With HSE06 + SOC, we obtain for an InGaAs (37.5% In)/AlGaAs (43.75% Al) heterostructure, (001) orientation, at the in-plane lattice constant of GaAs a conduction band step from In$_{0.375}$Ga$_{0.625}$As to Al$_{0.4375}$Ga$_{0.5625}$As of 0.692 eV, a valence band step from Al$_{0.4375}$Ga$_{0.5625}$As to In$_{0.375}$Ga$_{0.625}$As of 0.401 eV, a calculated band gap E$_{g}$ of In$_{0.375}$Ga$_{0.625}$As of 0.823 eV and a calculated band gap E$_{g}$ of Al$_{0.4375}$Ga$_{0.5625}$As of 1.92 eV. With HSE06 + SOC, we obtain for In0.625Ga0.375As/AlAs0.625Sb0.375 on In0.375Al0.625As(001) a conduction band step from In$_{0.625}$Ga$_{0.375}$As to AlAs$_{0.625}$Sb$_{0.375}$ of 0.872 eV, a valence band step from AlAs$_{0.625}$Sb$_{0.375}$ to In$_{0.625}$Ga$_{0.375}$As of 0.126 eV, a calculated band gap E$_{g}$ of In$_{0.625}$Ga$_{0.375}$As of 0.557 eV and a calculated band gap E$_{g}$ of AlAs$_{0.625}$Sb$_{0.375}$ of 1.55 eV. With HSE06 + SOC, we obtain for an AlGaN (68.75% Al)/AlGaN (12.5% Al) heterostructure, (0001) orientation, at the in-plane lattice constant of GaN a conduction band step from Al$_{0.6875}$Ga$_{0.3125}$N to Al$_{0.125}$Ga$_{0.875}$N of -0.684 eV, a calculated band gap E$_{g}$ of Al$_{0.6875}$Ga$_{0.3125}$N of 4.45 eV and a calculated band gap E$_{g}$ of Al$_{0.125}$Ga$_{0.875}$N of 3.47 eV. With HSE06 + SOC, we obtain for a ZnCdSe (37.5% Zn)/ZnMgSe (50% Zn) heterostructure, (001) orientation, at the in-plane lattice constant of Zn$_{0.5}$Mg$_{0.5}$Se a conduction band step from Zn$_{0.375}$Cd$_{0.625}$Se to Zn$_{0.5}$Mg$_{0.5}$Se of 0.793 eV, a valence band step from Zn$_{0.5}$Mg$_{0.5}$Se to Zn$_{0.375}$Cd$_{0.625}$Se of 0.479 eV, a calculated band gap E$_{g}$ of Zn$_{0.375}$Cd$_{0.625}$Se of 1.59 eV and a calculated band gap E$_{g}$ of Zn$_{0.5}$Mg$_{0.5}$Se of 2.86 eV. Calculations on In0.5Ga0.5As/In0.75Ga0.25As0.5P0.5 on InP(001) with HSE06 + SOC yield a conduction band step from In$_{0.5}$Ga$_{0.5}$As to In$_{0.75}$Ga$_{0.25}$As$_{0.5}$P$_{0.5}$ of 0.110 eV, a valence band step from In$_{0.75}$Ga$_{0.25}$As$_{0.5}$P$_{0.5}$ to In$_{0.5}$Ga$_{0.5}$As of 0.198 eV, a calculated band gap E$_{g}$ of In$_{0.5}$Ga$_{0.5}$As of 0.652 eV and a calculated band gap E$_{g}$ of In$_{0.75}$Ga$_{0.25}$As$_{0.5}$P$_{0.5}$ of 0.960 eV. With HSE06 + SOC, we obtain for an InGaAs (37.5% In)/In$_{0.125}$Al$_{0.3125}$Ga$_{0.5625}$As heterostructure, (001) orientation, at the in-plane lattice constant of In$_{0.25}$Ga$_{0.75}$As a conduction band step from In$_{0.375}$Ga$_{0.625}$As to In$_{0.125}$Al$_{0.3125}$Ga$_{0.5625}$As of 0.463 eV, a valence band step from In$_{0.125}$Al$_{0.3125}$Ga$_{0.5625}$As to In$_{0.375}$Ga$_{0.625}$As of 0.184 eV, a calculated band gap E$_{g}$ of In$_{0.375}$Ga$_{0.625}$As of 0.770 eV and a calculated band gap E$_{g}$ of In$_{0.125}$Al$_{0.3125}$Ga$_{0.5625}$As of 1.42 eV. With HSE06 + SOC, we obtain for a zinc selenide/MgSSe (81.25% Se) heterostructure, (110) orientation, at the in-plane lattice constant of GaAs a conduction band step from ZnSe to MgS$_{0.1875}$Se$_{0.8125}$ of 0.452 eV, a valence band step from MgS$_{0.1875}$Se$_{0.8125}$ to ZnSe of 0.749 eV, a calculated band gap E$_{g}$ of ZnSe of 2.32 eV and a calculated band gap E$_{g}$ of MgS$_{0.1875}$Se$_{0.8125}$ of 3.52 eV. Calculations on a germanium/Al$_{0.5}$Ga$_{0.5}$As$_{0.5}$P$_{0.5}$ heterostructure, (110) orientation, at the in-plane lattice constant of GaAs with HSE06 + SOC (remark: this method failed a lab check: barrier for electrons) yield a conduction band step from Ge to Al$_{0.5}$Ga$_{0.5}$As$_{0.5}$P$_{0.5}$ of 0.204 eV. Calculations on an InGaAs (68.75% In)/In$_{0.3125}$Al$_{0.6875}$As$_{0.875}$Sb$_{0.125}$ heterostructure, (001) orientation, at the in-plane lattice constant of In$_{0.625}$Al$_{0.375}$As with HSE06 + SOC yield a conduction band step from In$_{0.6875}$Ga$_{0.3125}$As to In$_{0.3125}$Al$_{0.6875}$As$_{0.875}$Sb$_{0.125}$ of 0.864 eV, a valence band step from In$_{0.3125}$Al$_{0.6875}$As$_{0.875}$Sb$_{0.125}$ to In$_{0.6875}$Ga$_{0.3125}$As of 0.134 eV, a calculated band gap E$_{g}$ of In$_{0.6875}$Ga$_{0.3125}$As of 0.464 eV and a calculated band gap E$_{g}$ of In$_{0.3125}$Al$_{0.6875}$As$_{0.875}$Sb$_{0.125}$ of 1.46 eV. Calculations on a gallium arsenide/aluminum arsenide heterostructure, (001) orientation, at the in-plane lattice constant of AlAs with HSE06 + SOC yield a conduction band step from GaAs to AlAs of 0.118 eV, a valence band step from AlAs to GaAs of 0.603 eV, a calculated band gap E$_{g}$ of GaAs of 1.27 eV and a calculated band gap E$_{g}$ of AlAs of 1.99 eV. Experimentally, the interface of GaAs with AlAs has a conduction band offset of 0.29 eV (AlAs's edge is the higher, 300 K) and a valence band offset of 0.55 eV (in size, film, (100) face, epitaxial heterostructure, from AlxGa1-xAs/GaAs studies). With HSE06 + SOC, we obtain for a gallium antimonide/In$_{0.625}$Al$_{0.375}$As$_{0.8125}$Sb$_{0.1875}$ heterostructure, (001) orientation, at the in-plane lattice constant of In$_{0.875}$Al$_{0.125}$As a conduction band step from GaSb to In$_{0.625}$Al$_{0.375}$As$_{0.8125}$Sb$_{0.1875}$ of -0.494 eV, a valence band step from In$_{0.625}$Al$_{0.375}$As$_{0.8125}$Sb$_{0.1875}$ to GaSb of 0.674 eV, a calculated band gap E$_{g}$ of GaSb of 0.655 eV and a calculated band gap E$_{g}$ of In$_{0.625}$Al$_{0.375}$As$_{0.8125}$Sb$_{0.1875}$ of 0.835 eV. Calculations on a β-Al$_{0.75}$In$_{0.25}$GaO$_{3}$/β-Al$_{1.5}$In$_{0.25}$Ga$_{0.25}$O$_{3}$ heterostructure, (−201) orientation, at the in-plane lattice constant of β-AlGaO$_{3}$ with a dielectric-dependent hybrid + SOC yield a conduction band step from β-Al$_{0.75}$In$_{0.25}$GaO$_{3}$ to β-Al$_{1.5}$In$_{0.25}$Ga$_{0.25}$O$_{3}$ of 0.533 eV, a calculated band gap E$_{g}$ of β-Al$_{0.75}$In$_{0.25}$GaO$_{3}$ of 5.64 eV and a calculated band gap E$_{g}$ of β-Al$_{1.5}$In$_{0.25}$Ga$_{0.25}$O$_{3}$ of 6.39 eV. Calculations on a GaAsSb (31.25% Sb)/In$_{0.0625}$Al$_{0.8125}$Ga$_{0.125}$As heterostructure, (001) orientation, at the in-plane lattice constant of In$_{0.0625}$Al$_{0.375}$Ga$_{0.5625}$As with HSE06 + SOC yield a conduction band step from GaAs$_{0.6875}$Sb$_{0.3125}$ to In$_{0.0625}$Al$_{0.8125}$Ga$_{0.125}$As of 0.179 eV, a valence band step from In$_{0.0625}$Al$_{0.8125}$Ga$_{0.125}$As to GaAs$_{0.6875}$Sb$_{0.3125}$ of 0.906 eV, a calculated band gap E$_{g}$ of GaAs$_{0.6875}$Sb$_{0.3125}$ of 0.887 eV and a calculated band gap E$_{g}$ of In$_{0.0625}$Al$_{0.8125}$Ga$_{0.125}$As of 1.97 eV. Calculations on a germanium/silicon heterostructure, (110) orientation, at the in-plane lattice constant of Si$_{0.25}$Ge$_{0.75}$ with HSE06 + SOC yield a conduction band step from Ge to Si of -0.428 eV, a valence band step from Si to Ge of 0.691 eV, a calculated band gap E$_{g}$ of Ge of 0.646 eV and a calculated band gap E$_{g}$ of Si of 0.909 eV. As measured, the interface of Ge with Si has a conduction band offset of 0.16 eV (in size, average, amorphous or crystalline overlayers on (111), photoemission) and a valence band offset of 0.17 eV (in size, strained Si on Ge(001), calculated deformation potentials used, core-level photoemission). With a dielectric-dependent hybrid + SOC, we obtain for PbGeO3/PbTiO3 on CaTiO3(001) (remark: this method failed a lab check: barrier for electrons) a conduction band step from PbGeO$_{3}$ to PbTiO$_{3}$ of 1.79 eV. Calculations on a SiGe (46.875% Ge)/SiGe (31.25% Ge) heterostructure, (001) orientation, at the in-plane lattice constant of Si$_{0.75}$Ge$_{0.25}$ with HSE06 + SOC yield a conduction band step from Si$_{0.53125}$Ge$_{0.46875}$ to Si$_{0.6875}$Ge$_{0.3125}$ of -0.0699 eV, a valence band step from Si$_{0.6875}$Ge$_{0.3125}$ to Si$_{0.53125}$Ge$_{0.46875}$ of 0.159 eV, a calculated band gap E$_{g}$ of Si$_{0.53125}$Ge$_{0.46875}$ of 0.920 eV and a calculated band gap E$_{g}$ of Si$_{0.6875}$Ge$_{0.3125}$ of 1.01 eV. Calculations on a ZnCdTe (18.75% Zn)/CdMgTe (50% Cd) heterostructure, (001) orientation, at the in-plane lattice constant of Zn$_{0.125}$Cd$_{0.875}$Te with HSE06 + SOC yield a conduction band step from Zn$_{0.1875}$Cd$_{0.8125}$Te to Cd$_{0.5}$Mg$_{0.5}$Te of 0.421 eV, a valence band step from Cd$_{0.5}$Mg$_{0.5}$Te to Zn$_{0.1875}$Cd$_{0.8125}$Te of 0.336 eV, a calculated band gap E$_{g}$ of Zn$_{0.1875}$Cd$_{0.8125}$Te of 1.33 eV and a calculated band gap E$_{g}$ of Cd$_{0.5}$Mg$_{0.5}$Te of 2.09 eV. Calculations on a GaAsSb (75% Sb)/aluminum arsenide heterostructure, (001) orientation, at the in-plane lattice constant of In$_{0.77}$Ga$_{0.23}$P with HSE06 + SOC yield a conduction band step from GaAs$_{0.25}$Sb$_{0.75}$ to AlAs of -0.172 eV, a valence band step from AlAs to GaAs$_{0.25}$Sb$_{0.75}$ of 1.28 eV, a calculated band gap E$_{g}$ of GaAs$_{0.25}$Sb$_{0.75}$ of 0.696 eV and a calculated band gap E$_{g}$ of AlAs of 1.81 eV. Calculations on a GaAsSb (93.75% Sb)/aluminum arsenide heterostructure, (001) orientation, at the in-plane lattice constant of In$_{0.875}$Ga$_{0.125}$As$_{0.1875}$P$_{0.8125}$ with HSE06 + SOC yield a conduction band step from GaAs$_{0.0625}$Sb$_{0.9375}$ to AlAs of -0.283 eV, a valence band step from AlAs to GaAs$_{0.0625}$Sb$_{0.9375}$ of 1.28 eV, a calculated band gap E$_{g}$ of GaAs$_{0.0625}$Sb$_{0.9375}$ of 0.670 eV and a calculated band gap E$_{g}$ of AlAs of 1.67 eV. Calculations on an InGaAs (87.5% In)/aluminum antimonide heterostructure, (001) orientation, at the in-plane lattice constant of GaSb with HSE06 + SOC yield a conduction band step from In$_{0.875}$Ga$_{0.125}$As to AlSb of 1.39 eV, a valence band step from AlSb to In$_{0.875}$Ga$_{0.125}$As of -0.150 eV, a calculated band gap E$_{g}$ of In$_{0.875}$Ga$_{0.125}$As of 0.218 eV and a calculated band gap E$_{g}$ of AlSb of 1.46 eV. With HSE06 + SOC, we obtain for an InGaAs (68.75% In)/In$_{0.1875}$Al$_{0.8125}$As$_{0.625}$Sb$_{0.375}$ heterostructure, (001) orientation, at the in-plane lattice constant of In$_{0.75}$Al$_{0.25}$As a conduction band step from In$_{0.6875}$Ga$_{0.3125}$As to In$_{0.1875}$Al$_{0.8125}$As$_{0.625}$Sb$_{0.375}$ of 1.12 eV, a valence band step from In$_{0.1875}$Al$_{0.8125}$As$_{0.625}$Sb$_{0.375}$ to In$_{0.6875}$Ga$_{0.3125}$As of 0.0174 eV, a calculated band gap E$_{g}$ of In$_{0.6875}$Ga$_{0.3125}$As of 0.405 eV and a calculated band gap E$_{g}$ of In$_{0.1875}$Al$_{0.8125}$As$_{0.625}$Sb$_{0.375}$ of 1.54 eV. With HSE06 + SOC, we obtain for CdSe/CdSe0.5Te0.5 on ZnTe(001) a conduction band step from CdSe to CdSe$_{0.5}$Te$_{0.5}$ of 0.286 eV, a valence band step from CdSe$_{0.5}$Te$_{0.5}$ to CdSe of -0.572 eV, a calculated band gap E$_{g}$ of CdSe of 1.38 eV and a calculated band gap E$_{g}$ of CdSe$_{0.5}$Te$_{0.5}$ of 1.10 eV. Calculations on an InGaAs (31.25% In)/InAlAs (50% In) heterostructure, (001) orientation, at the in-plane lattice constant of In$_{0.25}$Al$_{0.75}$As with HSE06 + SOC yield a conduction band step from In$_{0.3125}$Ga$_{0.6875}$As to In$_{0.5}$Al$_{0.5}$As of 0.455 eV, a valence band step from In$_{0.5}$Al$_{0.5}$As to In$_{0.3125}$Ga$_{0.6875}$As of 0.232 eV, a calculated band gap E$_{g}$ of In$_{0.3125}$Ga$_{0.6875}$As of 0.801 eV and a calculated band gap E$_{g}$ of In$_{0.5}$Al$_{0.5}$As of 1.49 eV. Calculations on an In$_{0.3125}$Ga$_{0.6875}$As$_{0.5625}$P$_{0.4375}$/InGaAs (12.5% In) heterostructure, (001) orientation, at the in-plane lattice constant of In$_{0.125}$Al$_{0.875}$As with HSE06 + SOC yield a conduction band step from In$_{0.3125}$Ga$_{0.6875}$As$_{0.5625}$P$_{0.4375}$ to In$_{0.125}$Ga$_{0.875}$As of -0.124 eV, a valence band step from In$_{0.125}$Ga$_{0.875}$As to In$_{0.3125}$Ga$_{0.6875}$As$_{0.5625}$P$_{0.4375}$ of -0.163 eV, a calculated band gap E$_{g}$ of In$_{0.3125}$Ga$_{0.6875}$As$_{0.5625}$P$_{0.4375}$ of 1.31 eV and a calculated band gap E$_{g}$ of In$_{0.125}$Ga$_{0.875}$As of 1.02 eV.